Calculated properties

gaseous Bi(NH2)3 (name: triamidobismuth) was studied in binary-encounter-Bethe (BEB) theory on G0W0 levels//ωB97X-D3(BJ) (remark: not checked against measurements), where its electron-impact ionization rate coefficient (Maxwellian electrons, kT = 2 eV) equals 6.1e-16 m³/s, its electron-impact ionization rate coefficient (Maxwellian electrons, kT = 3 eV) equals 4.2e-15 m³/s, its electron-impact ionization rate coefficient (Maxwellian electrons, kT = 5 eV) equals 2.3e-14 m³/s and its electron-impact ionization rate coefficient (Maxwellian electrons, kT = 10 eV) equals 1.1e-13 m³/s. Within HSE06 ΔSCF on r2SCAN geometries, a Ga atom (with a share of the trapped electrons; neighbours O at 1.92, 1.92 and 1.97 Å; nearest metal Ga at 2.50 Å; 1.87 Å from the defect) at an O vacancy (charge 0; the missing O was bonded to 4 Ga; nearest metals Ga at 1.9 Å, Ga at 1.9 Å, Ga at 2.4 Å, Ga at 2.8 Å and Ga at 3.1 Å) in amorphous In-Ga oxide (In:Ga = 1:5) (remark: not checked against measurements; a learned potential made the glass; includes a lasting rearrangement of the glass) is found to have a core-level Ga 2p binding-energy shift (relative to its element's mean in the defect-free film) of -0.66 eV. One H2O molecule in Hf2Si2O5N2 in the amorphous state was studied in transition-state theory on r2SCAN on r2SCAN+rVV10 geometries (remark: not checked against measurements; a learned potential made the glass; for the intact gas, which may also react with the glass; may be too low, as a cell with no path isn't counted; uncertain by an order of magnitude or more; a real film may be far more permeable; in some cells the gas reacts beyond the saddle, or a lower path may be missing), where its log10 of the permeability in mol/(m s Pa) (dilute gas, 200 °C, median over 4 cells) equals -39.1, its log10 of the permeability in mol/(m s Pa) (dilute gas, 400 °C, median over 4 cells) equals -32.4 and its log10 of the permeability in mol/(m s Pa) (dilute gas, 900 °C, median over 4 cells) equals -25.4. tetragonal (P42/nmc) ZrO2 with Nb on 6.25% of the cation sites and N on 3.12% of the anion sites (stress-free, one quasi-random Zr30Nb2O62N2 cell) was studied in HSE06 on r2SCAN+rVV10 geometries (remark: not checked against measurements), where its highest filled level relative to the polar Pca21 phase's (aligned at the anions) equals -0.08 eV and its lowest empty level relative to the polar Pca21 phase's (aligned at the anions) equals 0.17 eV.